Mo$_3$SSe$_3$Te$_2$, sheet by GGA-PBE (remark: doubtful) => E$_{vac}$ − E$_{CBM}$ 3.81 eV